First-principles data

DFT (r2SCAN) gives Sr2MgZn2 [C2/c] a mean net atomic charge of Sr from Bader analysis of 1.24 e, a mean net atomic charge of Mg from Bader analysis of 0.59 e and a mean net atomic charge of Zn from Bader analysis of -1.54 e.
DFT (r2SCAN) gives YAg7F12 [P-1] a mean net atomic charge of Ag from Bader analysis of 0.91 e, a mean net atomic charge of Y from Bader analysis of 2.39 e and a mean net atomic charge of F from Bader analysis of -0.73 e.
DFT (r2SCAN) predicts that Au₂SrGe [Cmcm, orthorhombic] has a mean net atomic charge of Sr from Bader analysis of 1.42 e, a mean net atomic charge of Au from Bader analysis of -0.73 e and a mean net atomic charge of Ge from Bader analysis of 0.03 e.
r2SCAN+rVV10 predicts that AcCdBiO [P4/nmm] has a mean net atomic charge of Ac from Bader analysis of 2.11 e, a mean net atomic charge of Cd from Bader analysis of 0.25 e, a mean net atomic charge of Bi from Bader analysis of -0.90 e and a mean net atomic charge of O from Bader analysis of -1.46 e.
r2SCAN+rVV10 predicts that C20H18Fe3N4O18 [P-1] has a mean net atomic charge of N from Bader analysis of -0.84 e, a mean net atomic charge of H from Bader analysis of 0.50 e, a mean net atomic charge of Fe from Bader analysis of 1.59 e, a mean net atomic charge of C from Bader analysis of 0.62 e and a mean net atomic charge of O from Bader analysis of -1.27 e.
r2SCAN+rVV10 gives Cs₆IBr₅ [C2/m, monoclinic] a mean net atomic charge of Cs from Bader analysis of 0.83 e, a mean net atomic charge of I from Bader analysis of -0.80 e and a mean net atomic charge of Br from Bader analysis of -0.84 e.
r2SCAN+rVV10 gives C₅H₆ClN₃O [P2₁/c, monoclinic] a mean net atomic charge of C from Bader analysis of 0.81 e, a mean net atomic charge of H from Bader analysis of 0.22 e, a mean net atomic charge of O from Bader analysis of -1.17 e, a mean net atomic charge of N from Bader analysis of -1.31 e and a mean net atomic charge of Cl from Bader analysis of -0.25 e.
r2SCAN+rVV10 gives BiAlCdTe [R3m, rhombohedral] a mean net atomic charge of Cd from Bader analysis of 0.51 e, a mean net atomic charge of Al from Bader analysis of 1.66 e, a mean net atomic charge of Bi from Bader analysis of -1.29 e and a mean net atomic charge of Te from Bader analysis of -0.87 e.
DFT (r2SCAN) gives SnIr₂Ca₈ [C2, monoclinic] a mean net atomic charge of Ca from Bader analysis of 1.12 e, a mean net atomic charge of Ir from Bader analysis of -3.24 e and a mean net atomic charge of Sn from Bader analysis of -2.50 e.
DFT (r2SCAN) gives Co₂MgY₂ [C2/c, monoclinic] a mean net atomic charge of Y from Bader analysis of 1.44 e, a mean net atomic charge of Mg from Bader analysis of 1.20 e and a mean net atomic charge of Co from Bader analysis of -2.04 e.
DFT (r2SCAN) predicts that Li7CoN4 [P42/nmc] has a mean net atomic charge of Li from Bader analysis of 0.86 e, a mean net atomic charge of Co from Bader analysis of 1.12 e and a mean net atomic charge of N from Bader analysis of -1.78 e.
DFT (r2SCAN) gives ScLa₂S₃ [P3̄m1, trigonal] a mean net atomic charge of La from Bader analysis of 1.52 e, a mean net atomic charge of Sc from Bader analysis of 1.68 e and a mean net atomic charge of S from Bader analysis of -1.57 e.